First-principles data

wurtzite AlN with Be on 4.17% of the cation sites and Zr on 4.17% of the cation sites, stress-free, one quasi-random Al44Be2Zr2N48 cell, single domain; DFT-PBEsol (remark: not checked against measurements); 33 component of the piezoelectric stress tensor e 1.75 C/m2; 31 component of the piezoelectric stress tensor e -0.64 C/m2; 15 component of the piezoelectric stress tensor e -0.33 C/m2; effective e31 of a clamped film -1.25 C/m2
wurtzite AlN co-doped with Zn (16.7% of cation sites) and Hf (16.7% of cation sites), (0001) film, εxx = εyy = +2%, single SQS cell (Al32Zn8Hf8N48), single ferroelectric domain; r2SCAN+rVV10 (remark: not checked against measurements); 33 component of the piezoelectric stress tensor e 2.72 C/m2; 31 component of the piezoelectric stress tensor e -0.55 C/m2; 15 component of the piezoelectric stress tensor e -0.17 C/m2; effective e31 of a clamped film -2.04 C/m2
wurtzite AlN with Mg on 25% of the cation sites and W on 8.33% of the cation sites, stress-free, one quasi-random Al32Mg12W4N48 cell, single domain; DFT-r2SCAN (remark: not checked against measurements); 33 component of the piezoelectric stress tensor e 1.75 C/m2; 31 component of the piezoelectric stress tensor e -0.51 C/m2; 15 component of the piezoelectric stress tensor e -0.26 C/m2; effective e31 of a clamped film -1.22 C/m2
iron-doped HfO2 in the polar Pca2_1 phase, Fe on 12.5% of cation sites with compensating V_O on 3.12% of O sites, fully relaxed, one Hf28Fe4O62 special quasirandom structure (SQS), single-domain, x_1 along the long axis and x_3 along P, with P referenced to fluorite; DFT-r2SCAN (remark: not checked against measurements); 33 component of the piezoelectric stress tensor e -1.24 C/m2; 31 component of the piezoelectric stress tensor e -1.76 C/m2; 32 component of the piezoelectric stress tensor e -1.35 C/m2; 15 component of the piezoelectric stress tensor e -0.20 C/m2; 24 component of the piezoelectric stress tensor e 0.44 C/m2
polar orthorhombic (Pca21) HfO2 with Ti on 6.25% of the cation sites, (111) film at +1% biaxial strain, one quasi-random Hf30Ti2O64 cell, single domain, axis 1 the long one and 3 along the polarization as counted from fluorite; r2SCAN+rVV10 (remark: not checked against measurements); 33 component of the piezoelectric stress tensor e -1.83 C/m2; 31 component of the piezoelectric stress tensor e -3.03 C/m2; 32 component of the piezoelectric stress tensor e -2.09 C/m2; 15 component of the piezoelectric stress tensor e -0.54 C/m2; 24 component of the piezoelectric stress tensor e 0.54 C/m2
polar orthorhombic (Pca21) HfO2 with Ta on 12.5% of the cation sites and N on 6.25% of the anion sites, fully relaxed, one Hf28Ta4O60N4 special quasirandom structure (SQS), single-domain, x_1 along the long axis and x_3 along P, with P referenced to fluorite; DFT (LDA) (remark: not checked against measurements); 33 component of the piezoelectric stress tensor e -1.25 C/m2; 31 component of the piezoelectric stress tensor e -1.41 C/m2; 32 component of the piezoelectric stress tensor e -1.36 C/m2; 15 component of the piezoelectric stress tensor e -0.24 C/m2; 24 component of the piezoelectric stress tensor e 0.74 C/m2
polar orthorhombic (Pca21) ZrO2, (111) layer strained biaxially by -3%, no domain walls, long axis as 1 and polarization direction as 3, fluorite taken as the nonpolar reference; DFT-PBEsol (remark: not checked against measurements); 33 component of the piezoelectric stress tensor e -2.59 C/m2; 31 component of the piezoelectric stress tensor e -1.11 C/m2; 32 component of the piezoelectric stress tensor e -2.19 C/m2; 15 component of the piezoelectric stress tensor e -0.15 C/m2; 24 component of the piezoelectric stress tensor e 0.84 C/m2
w-AlN with 4.17% As on the anion sublattice, unstrained single-domain Al48N46As2 supercell; DFT-PBEsol (remark: not checked against measurements); 33 component of the piezoelectric stress tensor e 1.49 C/m2; 31 component of the piezoelectric stress tensor e -0.54 C/m2; 15 component of the piezoelectric stress tensor e -0.32 C/m2; effective e31 of a clamped film -0.97 C/m2
polar orthorhombic (Pca21) HfO2 with Y on 6.25% of the cation sites and F on 3.12% of the anion sites, fully relaxed, one Hf30Y2O62F2 special quasirandom structure (SQS), single-domain, x_1 along the long axis and x_3 along P, with P referenced to fluorite; DFT-HSE06 (remark: not checked against measurements); 33 component of the piezoelectric stress tensor e -1.25 C/m2; 31 component of the piezoelectric stress tensor e -1.80 C/m2; 32 component of the piezoelectric stress tensor e -1.38 C/m2; 15 component of the piezoelectric stress tensor e -0.32 C/m2; 24 component of the piezoelectric stress tensor e 0.51 C/m2
scandium-doped HfO2 in the polar Pca2_1 phase, Sc on 6.25% of cation sites with compensating V_O on 1.56% of O sites, film orientation (001), biaxial strain +3%, alloy model: one Hf30Sc2O63 SQS, domain state: single, tensor axes: 1 = long axis, 3 = P direction from the fluorite reference; DFT (LDA) (remark: not checked against measurements); 33 component of the piezoelectric stress tensor e -2.21 C/m2; 31 component of the piezoelectric stress tensor e -2.87 C/m2; 32 component of the piezoelectric stress tensor e -1.78 C/m2; 15 component of the piezoelectric stress tensor e -0.59 C/m2; 24 component of the piezoelectric stress tensor e 0.40 C/m2
B-substituted wurtzite Al0.75Sc0.25N (12.5% cation-site substitution), fully relaxed, single Al30Sc12B6N48 SQS, single domain; r2SCAN+rVV10 (remark: not checked against measurements); 33 component of the piezoelectric stress tensor e 2.77 C/m2; 31 component of the piezoelectric stress tensor e -0.64 C/m2; 15 component of the piezoelectric stress tensor e -0.22 C/m2; effective e31 of a clamped film -2.18 C/m2
polar o-Hf0.5Zr0.5O2 co-doped on the cation sublattice with Al (6.25%) and Ta (6.25%), film orientation (001), biaxial strain -2%, alloy model: one Hf14Zr14Al2Ta2O64 SQS, domain state: single, tensor axes: 1 = long axis, 3 = P direction from the fluorite reference; DFT (LDA) (remark: not checked against measurements); 33 component of the piezoelectric stress tensor e -1.05 C/m2; 31 component of the piezoelectric stress tensor e -1.03 C/m2; 32 component of the piezoelectric stress tensor e -1.65 C/m2; 15 component of the piezoelectric stress tensor e -0.19 C/m2; 24 component of the piezoelectric stress tensor e 0.70 C/m2
Y-substituted wurtzite GaN (33.3% cation-site substitution), (0001) film, εxx = εyy = +2%, single SQS cell (Ga32Y16N48), single ferroelectric domain; DFT-r2SCAN (remark: not checked against measurements); 33 component of the piezoelectric stress tensor e 2.10 C/m2; 31 component of the piezoelectric stress tensor e -0.52 C/m2; 15 component of the piezoelectric stress tensor e -0.21 C/m2; effective e31 of a clamped film -1.62 C/m2
wurtzite Al0.75Sc0.25N with Gd on 2.08% of the cation sites, stress-free, one quasi-random Al35Sc12GdN48 cell, single domain; DFT-PBEsol (remark: not checked against measurements); 33 component of the piezoelectric stress tensor e 2.33 C/m2; 31 component of the piezoelectric stress tensor e -0.73 C/m2; 15 component of the piezoelectric stress tensor e -0.31 C/m2; effective e31 of a clamped film -2.06 C/m2
wurtzite AlN co-doped with Zn (4.17% of cation sites) and Ti (4.17% of cation sites), fully relaxed, single Al44Zn2Ti2N48 SQS, single domain; r2SCAN+rVV10 (remark: not checked against measurements); 33 component of the piezoelectric stress tensor e 1.54 C/m2; 31 component of the piezoelectric stress tensor e -0.58 C/m2; 15 component of the piezoelectric stress tensor e -0.29 C/m2; effective e31 of a clamped film -1.06 C/m2
scandium-doped ZrO2 in the polar Pca2_1 phase, Sc on 6.25% of cation sites with compensating V_O on 1.56% of O sites, film orientation (111), biaxial strain +1%, alloy model: one Zr30Sc2O63 SQS, domain state: single, tensor axes: 1 = long axis, 3 = P direction from the fluorite reference; DFT (LDA) (remark: not checked against measurements); 33 component of the piezoelectric stress tensor e -1.34 C/m2; 31 component of the piezoelectric stress tensor e -1.06 C/m2; 32 component of the piezoelectric stress tensor e -1.58 C/m2; 15 component of the piezoelectric stress tensor e -0.15 C/m2; 24 component of the piezoelectric stress tensor e 0.82 C/m2
yttrium-doped Hf0.5Zr0.5O2 in the polar Pca2_1 phase, Y on 12.5% of cation sites with compensating V_O on 3.12% of O sites, film orientation (111), biaxial strain +2%, alloy model: one Hf14Zr14Y4O62 SQS, domain state: single, tensor axes: 1 = long axis, 3 = P direction from the fluorite reference; DFT-r2SCAN (remark: not checked against measurements; the polar phase is strongly distorted); 33 component of the piezoelectric stress tensor e -0.46 C/m2; 31 component of the piezoelectric stress tensor e -1.82 C/m2; 32 component of the piezoelectric stress tensor e -1.83 C/m2; 15 component of the piezoelectric stress tensor e -0.11 C/m2; 24 component of the piezoelectric stress tensor e 1.05 C/m2
lanthanum- and gallium-doped Pca2_1 Hf0.5Zr0.5O2 with the two dopants on 6.25% and 6.25% of the cation sites respectively and 3.12% of the O sites vacant for charge compensation, fully relaxed, one Hf14Zr14La2Ga2O62 special quasirandom structure (SQS), single-domain, x_1 along the long axis and x_3 along P, with P referenced to fluorite; DFT (LDA) (remark: not checked against measurements); 33 component of the piezoelectric stress tensor e -1.46 C/m2; 31 component of the piezoelectric stress tensor e -0.72 C/m2; 32 component of the piezoelectric stress tensor e -1.34 C/m2; 15 component of the piezoelectric stress tensor e -0.03 C/m2; 24 component of the piezoelectric stress tensor e 0.50 C/m2
wurtzite ZnO with Li on 25% of the cation sites and Ga on 25% of the cation sites, stress-free, one quasi-random Zn24Li12Ga12O48 cell, single domain; DFT (LDA) (remark: not checked against measurements); 33 component of the piezoelectric stress tensor e 1.32 C/m2; 31 component of the piezoelectric stress tensor e -0.58 C/m2; 15 component of the piezoelectric stress tensor e -0.53 C/m2; effective e31 of a clamped film -1.17 C/m2
AlN (wurtzite), Ge content 12.5% of cation sites, compensating cation vacancies 4.17% of cation sites, fully relaxed, single Al40Ge6N48 SQS, single domain; r2SCAN+rVV10 (remark: not checked against measurements); 33 component of the piezoelectric stress tensor e 1.46 C/m2; 31 component of the piezoelectric stress tensor e -0.55 C/m2; 15 component of the piezoelectric stress tensor e -0.32 C/m2; effective e31 of a clamped film -0.95 C/m2
Gd-substituted wurtzite GaN (41.7% cation-site substitution), fully relaxed, single Ga28Gd20N48 SQS, single domain; DFT-PBEsol (remark: not checked against measurements); 33 component of the piezoelectric stress tensor e 1.68 C/m2; 31 component of the piezoelectric stress tensor e -0.59 C/m2; 15 component of the piezoelectric stress tensor e -0.35 C/m2; effective e31 of a clamped film -1.58 C/m2
wurtzite AlN with Y on 16.7% of the cation sites, (0001) film at +2% biaxial strain, one quasi-random Al40Y8N48 cell, single domain; r2SCAN+rVV10 (remark: not checked against measurements); 33 component of the piezoelectric stress tensor e 2.15 C/m2; 31 component of the piezoelectric stress tensor e -0.61 C/m2; 15 component of the piezoelectric stress tensor e -0.24 C/m2; effective e31 of a clamped film -1.54 C/m2
polar orthorhombic (Pca21) Hf0.5Zr0.5O2 with Ga on 6.25% of the cation sites and compensating vacancies on 1.56% of the O sites, (111) film at +1% biaxial strain, one quasi-random Hf15Zr15Ga2O63 cell, single domain, axis 1 the long one and 3 along the polarization as counted from fluorite; DFT-PBEsol (remark: not checked against measurements); 33 component of the piezoelectric stress tensor e -1.18 C/m2; 31 component of the piezoelectric stress tensor e -1.82 C/m2; 32 component of the piezoelectric stress tensor e -1.56 C/m2; 15 component of the piezoelectric stress tensor e -0.30 C/m2; 24 component of the piezoelectric stress tensor e 0.86 C/m2
wurtzite AlN co-doped with Mg (4.17% of cation sites) and Sn (4.17% of cation sites), fully relaxed, single Al44Mg2Sn2N48 SQS, single domain; DFT (LDA) (remark: not checked against measurements); 33 component of the piezoelectric stress tensor e 1.66 C/m2; 31 component of the piezoelectric stress tensor e -0.67 C/m2; 15 component of the piezoelectric stress tensor e -0.38 C/m2; effective e31 of a clamped film -1.20 C/m2